With GGA-PBEsol, we obtain for monoclinic La$_{6}$P$_{2}$SeS$_{3}$ in C2 a cell volume per atom of 25.7 A^3/atom.
With N12, we obtain for monoclinic LuYO$_{3}$ in P2$_{1}$/m (remark: doubtful) an orientationally averaged effective hole mass (harmonic average) of 1.494 m0.
Calculations on La4AlGa3 in Cm (-1% biaxial strain in the (001) plane) with r²SCAN yield a lattice constant a of 9.162 Å, a b lattice parameter of 8.451 Å, a lattice parameter c of 6.257 Å, a mass density of 5.838 g/cc, a ⟨d$_{NN}$⟩ of 2.914 Å and a minimum first-shell coordination distance d$_{min}$ of Ga of 2.601 Å.
Calculations on hexagonal WCoP in P-62m with LDA (remark: doubtful: it includes the strain energy of another functional's geometry) yield a formation energy per atom of -0.57 eV atom⁻¹.